Simulation summary

Crystal & Space group & Case & Method & Remark & Result \\
\hline
Ta4N3 & I4/mmm & Mo migration by the interstitial mechanism, an ordered alloy & r²SCAN & - & Bader charge on Mo at the saddle point 0.03 e; local magnetic moment on Mo in the transition state 0.0 Bohr magnetons; V_rel (saddle point) 25.5 Å3; shortest Mo–N separation in the transition-state geometry 2.08 Å; shortest Mo–Ta separation in the transition-state geometry 2.26 Å \\
amorphous Ga-Zn-O with Ga:Zn = 1:5 & - & O atom (bonded to 1 Ga and 3 Zn; 3.56 Å from the defect) at interstitial H (charge -1; as H on metal; nearest metals Zn at 1.6 Å, Zn at 2.7 Å, Zn at 2.8 Å, Zn at 3.0 Å and Zn at 3.2 Å) & r²SCAN & such values missed their lab check; a learned potential made the glass; usually not the lowest form at this charge; includes a lasting rearrangement of the glass & ¹⁷O C_Q -2.55 MHz; asymmetry η_Q of the quadrupole coupling tensor 0.83 \\
the reaction CC(O)CHCO* → CHC(C)O* + CO* on Rh(211) & - & - & RPBE//rev-vdW-DF2 & not checked against measurements & ΔE of reaction with adsorbates at infinite separation -1.14 eV \\
bare amorphous HfO2 & - & recoil ejection of O from the surface, kick along the outward normal to the O atom, which has 2 O-Hf bonds to the surface and is outermost, 1.19 nm² cell at 0 K, one trajectory after a recoil of 10.46 eV & r2SCAN molecular dynamics & a learned potential made the glass & ΔPE at 63.8 fs 9.31 eV \\
dissociative electron ionisation of an isolated AsOF2 molecule into AsF2⁺, atomic oxygen and 2 outgoing electrons & - & - & r2SCAN-D4//ωB97X-D3(BJ) & not checked against measurements & thermodynamic threshold energy at 0 K 12.76 eV \\
adsorbed Ir(c-CCHCHCHCH)(CO)2 on Ir(111) & - & - & rev-vdW-DF2 & - & shortest Ir(adsorbate)–Ir(surface) bond length 2.56 Å; d(C_ads–Ir_surf), shortest 1.97 Å; longest Ir-C bond length in the adsorbate 2.15 Å; maximum C-C bond length within the adsorbate 1.51 Å; longest C-O bond length in the adsorbate 1.18 Å \\
polar orthorhombic (Pca21) Hf0.5Zr0.5O2 with La on 3.12% of the cation sites and F on 1.56% of the anion sites & - & zero external stress, random alloy modelled by one Zr16Hf15LaO63F SQS & HSE & not checked against measurements & calculated electronic band gap (counting any defect levels) 5.71 eV \\
vapor-phase elimination of atomic Cl from InClI2 to give InI2 & - & - & PBE0-D3(BJ)//ωB97X-D3(BJ) & not checked against measurements & BDE at 0 K 3.53 eV \\
reaction AsI3(g) + e⁻ → AsI2(g) + I⁻(g) & - & - & PBE0-D3(BJ)//ωB97X-D3(BJ) & not checked against measurements & thermodynamic threshold energy at 0 K -1.05 eV \\
Cu2O(100) surface bearing 5.6 bridging OH groups per nm², representing the native oxide of copper & - & reaction O-H* + Ru(EtCp)(dmpd) → O-Ru(EtCp)* + Hdmpd (Ru(EtCp)(dmpd) = (2,4-dimethylpentadienyl)(ethylcyclopentadienyl)ruthenium), 10 Pa gas pressure, 1.43 nm² cell & transition-state theory on optB88-vdW//r2SCAN+rVV10 & r2SCAN+rVV10 missed its lab check on sticking probabilities; the saddle may be that of another motion & log10(k_rev/s⁻¹) at 250 °C 7.6; log10 of the reactive sticking coefficient at 250 °C -6.7 \\
θ-Al2O3 & C2/m & Hf–Si complex (Hf_Al–Si_Al), charge 0, Cs symmetry, atom: the defect's Si, with 4 O as neighbours & HSE06 at r2SCAN's lattice & - & highest single-atom vibrational wavenumber with all other atoms frozen 532 cm^-1 \\
bare (100) face of TiN & - & C atom (in C8H10O2Ru; bonded to 2 H, C and Ru; one of 2 alike) of the adsorbed product of the step Ru(dmbd)(CO)3 → Ru(dmbd)(CO)2* + CO* (dmbd = 2,3-dimethylbutadiene), surface coverage 0.86 nm⁻² & r2SCAN on r2SCAN+rVV10 geometries & the product may have lower forms & net Bader charge of the carbon atom in the ground state -0.19 e; CLS_max − CLS_min for C 1s over like atoms (initial state) 0.27 eV \\